DFT results

Calculations on zirconium incorporated on the yttrium sublattice (ZrY) in Y₂OS₂ (P2₁/c, monoclinic) (4e (0.08, 0.14, 0.32)) with r2SCAN with HSE06 band edges (remark: further charges may be stable) yield a ZPL (h⁺ capture at q = 0) of 2.77 eV, an E_rel (h⁺ capture at q = 0) of 0.52 eV, a mean energy of the phonons coupled to hole capture by a centre of charge 0 of 50 meV, a lower bound to the Huang-Rhys S factor for hole capture at a centre in charge state 0 of 10.5, a classical hole capture barrier from the configuration coordinate diagram (initial charge 0) of 2.44 eV and an E_em (radiative h⁺ capture, initial charge 0) of 2.25 eV.

With r2SCAN+rVV10 with HSE06 band edges, we obtain for a native nickel interstitial (Niᵢ) in O1-NiO₂ a number of unpaired electrons in the +4 charge state of 0.00, a number of unpaired electrons in the +2 charge state of 2 and a number of unpaired electrons in the +1 charge state of 1.